{"formula": "Si", "case": "substitutional As adjacent to substitutional Zn, net spin 1 μB at charge 0 and 0 μB at charge -1", "xc": "HISS", "remark": "such barriers missed their lab check, and real ones can be far lower", "electron capture barrier from Marcus theory (initial charge state 0) [eV]": 0.80, "Marcus barrier for hole capture in charge state -1 [eV]": 0.11}
{"formula": "single V atom on free-standing monolayer 1H-WSe2 with one Se of the top layer substituted by O", "xc": "RPBE on r2SCAN+rVV10 geometries", "remark": "not checked against measurements; the path crosses beside the opening; from below, a trap on the path costs more to leave; assumes that the spin changes freely", "top-to-bottom penetration barrier (E_b) from the as-landed adsorbed state [eV]": 1.31, "through-layer migration barrier for an atom landing on the lower face, relative to its landing site [eV]": 1.12}
{"formula": "reactant complex of the gas-phase protolysis MoO2(acac)2 + HN(CH3)2 → MoO2(N(CH3)2)(acac) + Hacac", "case": "singlet; Hacac: acetylacetone (enol), acac: acetylacetonate", "xc": "r2SCAN-D4//ωB97X-D3(BJ)", "remark": "not checked against measurements", "H − H(separated reactants) at 298 K [kJ mol⁻¹]": -26.8}
{"formula": "GaSb:Bi (F-43m, N_Bi = 5.5×10²⁰ cm⁻³, 3.12% of Sb sites)", "case": "periodic array of neutral dopants, at the undoped r2SCAN+rVV10 lattice, no spin-orbit coupling", "xc": "DFT (r2SCAN)", "remark": "not checked against measurements", "ΔE_V on doping (host-core aligned) [eV]": 0.018, "spectral weight retained by the valence band edge [%]": 100, "Bi share of the VB edge [%]": 2.5, "CBM shift upon doping, with host-core alignment [eV]": -0.026, "spectral weight retained by the conduction band edge [%]": 100, "Bi character at the bottom of the conduction band [%]": 2.2}
{"formula": "bilayer of H-WSTe (S-W-Te from the bottom) sliding from AbA BaB to AbA CbC stacking", "case": "sites lettered from the bottom, anions in capitals", "xc": "DFT (LDA)", "remark": "not checked against measurements; rough, as the gap is nearly or fully closed", "change in the electrostatic potential discontinuity, top-side minus bottom-side vacuum [mV]": -73.1, "switchable 2D sheet polarization (half the size of the change in dipole per area normal to the plane) [pC/m]": 0.323, "barrier height ΔE for sliding out of the AbA BaB registry [meV per unit cell]": 43.67, "energy barrier per unit area for sliding out of AbA BaB stacking [meV/Å²]": 4.631, "sliding barrier ΔE from the AbA CbC state [meV per unit cell]": 1.72, "maximum interlayer shear stress τ_max (from AbA BaB stacking) [MPa]": 882}
{"formula": "Ca-substituted wurtzite Zn0.67Mg0.33O (16.7% cation-site substitution)", "case": "stress-free, one quasi-random Zn24Mg16Ca8O48 cell", "xc": "r2SCAN+rVV10", "volume/cation [Å³]": 24.89, "axial ratio c/a": 1.538, "mean u parameter": 0.3943}
{"formula": "decomposition of adsorbed Si3H8 to adsorbed SiH3SiHSiH3 and adsorbed H on silicon-terminated NbSi2(10-12) with 13.7 preadsorbed silicon atoms per square nanometer", "case": "1.53 nm² cell", "xc": "RPBE//rev-vdW-DF2", "remark": "the layer has a lower arrangement that the search missed", "activation barrier for the back reaction starting from separately adsorbed products [eV]": 1.70, "E_TS relative to the gas-phase reactant [eV]": 1.08}
{"formula": "non-crystalline In–Ga–Zn oxide with [In]:[Ga]:[Zn] = 3:1:1", "case": "O atom (of a hydroxyl; neighbours In at 2.18 Å (which has 6 O), In at 2.23 Å (5 O), In at 2.32 Å (5 O); H at 0.998 Å; 1.0 Å from the defect) at interstitial H (charge +1; as a hydroxyl; nearest metals In at 2.6 Å, Ga at 2.7 Å, In at 2.7 Å, In at 2.9 Å and In at 3.0 Å)", "xc": "LAK on r2SCAN geometries", "remark": "such values missed their lab check; a learned potential made the glass", "¹⁷O quadrupole coupling C_Q (eQV_zz/h) [MHz]": -5.16, "η_Q": 0.56}
{"formula": "self-supporting (010)-cut sheet of orthorhombic HfO2 (polar space group Pmn2_1, No. 31) made up of 6 layers of cations", "case": "indexed on a 3.4 × 5.1 × 3.8 Å cell, with 1 H2O taken up on each face per 26 Å² cell", "xc": "HSE06 on r2SCAN+rVV10 geometries", "remark": "not checked against measurements; sensitive to the arrangement of H", "absolute value of the vacuum-level discontinuity across the film [eV]": 0.01, "change in ionization potential relative to the bare film (from the bulk VBM, averaged over both surfaces) [eV]": -1.71}
{"formula": "Ti-substituted GaN (P63mc, Ga-site dopant fraction 2.78%, dopant concentration 1.2×10²¹ cm⁻³)", "case": "periodic array of neutral dopants, at the undoped r2SCAN lattice, site symmetry m, no spin-orbit coupling", "xc": "DFT (r2SCAN)", "remark": "the same calculation in HSE06 missed its lab check; another form is close in energy, and other methods may prefer it; dopant states pin the Fermi level, so the carrier count is an estimate", "free-carrier optical mass for light polarised along c (rigid-band host, equal electron concentration) [mₑ]": 0.260, "basal-plane (⊥ c) electron conductivity mass of the pristine host under equivalent rigid-band n-type doping [mₑ]": 0.291}
{"formula": "amorphous oxide of Ga and Zn in the atomic ratio 1:5", "case": "O atom (bonded to 3 Zn; 3.91 Å from the defect) at an O vacancy holding one H (charge +1; as H on metal; the missing O was bonded to 1 Ga and 2 Zn; nearest metals Ga at 1.8 Å, Zn at 1.9 Å, Zn at 2.4 Å, Zn at 3.3 Å and Zn at 3.6 Å)", "xc": "DFT (r2SCAN)", "remark": "such values missed their lab check; a learned potential made the glass", "¹⁷O quadrupole coupling C_Q (eQV_zz/h) [MHz]": 4.63, "η_Q": 0.39}
{"formula": "a Si dangling bond (backed by three O) near the interface of SiO2 on Si0.5Ge0.5(001) strained to Si", "case": "3.6 Å into the amorphous SiO2 from interface 2, total charge 0, reaction: Si-H + H2O → Si-OH + H2", "xc": "RPBE", "remark": "one path at one site in one model; an end point may not be fully relaxed; the products have a lower arrangement; not checked against measurements", "energy of the final state with respect to the neutral passivated site alone and a free H2O molecule [eV]": -0.14}
{"formula": "Mn-doped Si (Fd-3m, 7.7×10²⁰ cm⁻³, 1.56 at.% substitutional Mn)", "case": "periodic array of neutral dopants, at the undoped r2SCAN lattice, site symmetry -43m, no spin-orbit coupling", "xc": "DFT (r2SCAN)", "remark": "not checked against measurements", "conduction band velocity normalized to the undoped band's at the level one electron per dopant would reach (corrected for the dopant array's band folding)": 0.94, "spectral weight of the unfolded conduction band at the hypothetical E_F for n = N_dopant [%]": 85, "projection of the conduction band onto Mn atoms at the Fermi energy for one electron per dopant atom [%]": 12, "site-projected conduction-band weight (replaced atom, before doping, at the level reached with one electron per dopant) [%]": 1.6}
{"formula": "amorphous In-Ga oxide (In:Ga = 1:5)", "case": "Ga atom (bonded to 4 O; 3.92 Å from the defect) at an O vacancy holding two H (charge +2; as one H on metal and a hydroxyl; the missing O was bonded to 1 In and 2 Ga; nearest metals Ga at 1.8 Å, Ga at 1.9 Å, In at 2.3 Å, Ga at 3.1 Å and Ga at 3.3 Å)", "xc": "DFT (r2SCAN)", "remark": "not checked against measurements; a learned potential made the glass; without the cell's charged background, about 0.2 eV higher per unit of positive charge; with the core hole its sign may differ", "initial-state Ga 1s core-level shift (CLS) from the mean Ga binding energy in the defect-free film [eV]": 0.04, "initial-state Ga 1s core-level shift (CLS) from the same atom's binding energy in the pristine structure [eV]": 0.06}
{"formula": "HfSiO4", "sg": "#141", "case": "Pb substituting for Hf", "xc": "hybrid DFT (HSE06)", "d_NN(Pb–O) at q = 0 [Å]": 2.16, "displacement of Pb from the lattice site in charge state 0 [Å]": 0.00, "d_NN(Pb–O) at q = -1 [Å]": 2.24, "displacement of Pb from the lattice site in charge state -1 [Å]": 0.00, "d_NN(Pb–O) at q = -2 [Å]": 2.32, "displacement of Pb from the lattice site in charge state -2 [Å]": 0.00}
{"formula": "amorphous oxide of In and Ga in the atomic ratio 1:2", "case": "In atom (with a share of the trapped electrons; neighbours O at 2.14, 2.18, 2.25 and 2.31 Å; nearest metal Ga at 2.71 Å; 1.82 Å from the defect) at an O vacancy (charge 0; the missing O was bonded to 1 In and 2 Ga; nearest metals Ga at 1.7 Å, In at 1.8 Å, Ga at 2.4 Å, Ga at 3.4 Å and Ga at 3.4 Å)", "xc": "LAK ΔSCF on r2SCAN geometries", "remark": "not checked against measurements; a learned potential made the glass; it may ionize in a larger cell", "indium 3d core-level binding energy minus its mean value in the film without defects [eV]": -1.15}